According to transition-state theory on r2SCAN+rVV10, the reaction Ru(EtCp)* + H2 → RuH(EtCp)* + H* (with that H on an atom that held the fragment) on amorphous SiO₂ with adsorbed O-Ru(EtCp)* (OH density 4.1 per nm²) from the reaction of Ru(EtCp)(NC4H4) with O-H* that releases pyrrole (C4H4NH) (1.45 nm² surface unit cell, gas-phase pressure of 10 Pa) (remark: not checked against measurements; no saddle was found; one patch of a glass that a learned potential made; the precursor's own reaction is doubtful; the product can fall back, so it assumes a further step that takes 1 s; the slab has a lower form) has a log10 of the site-normalized net reaction rate in s⁻¹ at 150 °C, with competing channels neglected of -17.2, a log10 of the site-normalized net reaction rate in s⁻¹ at 250 °C, with competing channels neglected of -15.9, a log10 of the site-normalized net reaction rate in s⁻¹ at 350 °C, with competing channels neglected of -15.1 and a log10 of the site-normalized net reaction rate in s⁻¹ at 450 °C, with competing channels neglected of -14.5. According to transition-state theory on r2SCAN+rVV10, the reaction C4H10O3P* + H2O → BuPO3H2 + OH* at a full inhibitor layer of butylphosphonic acid (bound by BuPO3H2 + OH* → PC4H10O3* + H2O; 5.4 per nm²) on amorphous Al₂O₃ with 7.2 OH per 100 Å² of surface (1.11 nm² surface unit cell, gas-phase pressure of 10 Pa) (remark: this method missed its lab check on layers' densities and losses; an upper limit; one patch of a glass that a learned potential made; the reference surface relaxed to a lower form; the slab has a lower form) has an Arrhenius activation energy of the surface reaction starting from the adsorbed state at 250 °C of 0.91 eV, a log10(ν / s⁻¹) of the reaction out of the adsorbed state at 250 °C of 11.2, a log10 of the forward rate constant from the adsorbed state (s⁻¹) at 250 °C of 2.5 and a log10 of the reaction probability at 250 °C of -10.7. According to r2SCAN+rVV10, the reaction O-H* + HfCp(OMe)3 → O-Hf(C5H5)(OMe)2* + MeOH (HfCp(OMe)3 = (cyclopentadienyl)trimethoxohafnium) at a full inhibitor layer of acetic acid (bound by AcOH + OH* → C2H3O2* + H2O; 6.7 per nm²), less one molecule per cell, on amorphous HfO2 with 6.7 OH per nm² (1.19 nm² cell) (remark: not checked against measurements; a spectator ligand has slipped on or left its metal; an unconfirmed saddle; one patch of a glass that a learned potential made; other bonds change too) has an apparent barrier (transition state vs. separated reactants) of -0.34 eV, an activation barrier from the adsorbed state of 0.57 eV and an inhibitor-induced shift in transition-state energy (inhibited minus uninhibited surface, each at its best site) of 1.66 eV. According to rev-vdW-DF2//r2SCAN+rVV10, the reaction Mo(PhEt)2 → Mo(PhEt)* + PhEt (Mo(PhEt)2 = bis(ethylbenzene)molybdenum) on non-crystalline Si₃N₄ with areal densities of 4.3 F and 4.3 NH per square nanometre (1.16 nm² supercell) (remark: not checked against measurements; a structure isn't fully relaxed; its edge-sharing tetrahedra may be unusually reactive; one patch of a glass that a learned potential made; the slab has a lower form) has a ΔEr for non-interacting reactants going to non-interacting products of 1.15 eV. According to transition-state theory on optB88-vdW//r2SCAN+rVV10, the reaction Ir(acac)3 → C15H20IrO6* + H* (by C-H scission; Ir(acac)3 = tris(acetylacetonato)iridium) at a full inhibitor layer of (dimethylamino)trimethylsilane (bound by SiMe3(NMe2) → SiC5H14N* + ½ H2; 1.9 per nm²), less one molecule per cell, on clean (0001) facet of Ru (1.57 nm² surface unit cell, gas-phase pressure of 10 Pa) (remark: not checked against measurements; with estimated vibrations) has an Arrhenius activation energy of the surface reaction starting from the adsorbed state at 250 °C of 0.07 eV, a log10 of the forward rate constant from the adsorbed state (s⁻¹) at 250 °C of 12.4, a log10(k_−1/s⁻¹) for the reverse step at 250 °C of 8.7 and a log10 of the reaction probability at 250 °C of 0.0. According to optB88-vdW//r2SCAN+rVV10, the reaction [C4H7O2]* + Mo(CO)6 → [C4H7O2]Mo(CO)5* + CO at a full inhibitor layer of butanoic acid (bound by nPrCOOH → C4H7O2* + ½ H2; 5.6 per nm²), less one molecule per cell, on clean (100) surface of TiN (1.78 nm² supercell) (remark: not checked against measurements; a higher saddle may lie on the way; an unconfirmed saddle) has an apparent barrier (transition state vs. separated reactants) of 0.92 eV and an activation barrier from the adsorbed state of 1.47 eV. At the HSE06-D3(BJ)//r2SCAN+rVV10 level, HfCl4 adsorbed on Si(100)-(2×1) with one Si–NH₂ and one Si–H per dimer and all Si–NH₂ sites along the same edge of the row (1.18 nm² supercell) (remark: not checked against measurements) shows an energy of molecular adsorption, with negative values meaning bound of -2.00 eV. At the transition-state theory on r2SCAN+rVV10 level, the reaction [C4H9S]* + Hf(MeCp)2Me(OMe) → Me* + [C4H9S]Hf(MeCp)2(OMe) (Hf(MeCp)2Me(OMe) = methoxo(methyl)bis(methylcyclopentadienyl)hafnium) at a full inhibitor layer of butanethiol (bound by BuSH → C4H9S* + ½ H2; 6.1 per nm²) on clean (110) facet of W (1.48 nm² surface unit cell, gas-phase pressure of 10 Pa) (remark: not checked against measurements; an inhibitor lifts off the surface, over an unknown barrier; from a constrained structure, not a true saddle; the final products' energy is unknown; with estimated vibrations) shows a log10 of the site-normalized net reaction rate in s⁻¹ at 150 °C, with competing channels neglected of -101.4, a log10 of the site-normalized net reaction rate in s⁻¹ at 250 °C, with competing channels neglected of -83.0 and a log10 of the site-normalized net reaction rate in s⁻¹ at 350 °C, with competing channels neglected of -70.5. At the r2SCAN+rVV10 level, the reaction SiH2(NEt2)2 → C8H21N2Si* + H* (by C-H scission; SiH2(NEt2)2 = bis(diethylamino)silane) at a full inhibitor layer of aniline (bound by aniline → C6H6N* + ½ H2; 5.4 per nm²), less one molecule per cell, on bare Cu(111) (1.48 nm² cell) (remark: not checked against measurements) shows an apparent barrier (transition state vs. separated reactants) of 1.60 eV, an activation barrier from the adsorbed state of 2.18 eV, an inhibitor-induced shift in transition-state energy (inhibited minus uninhibited surface, each at its best site) of 2.35 eV and an energy change of reaction from isolated reactants to adsorbed products of 1.11 eV.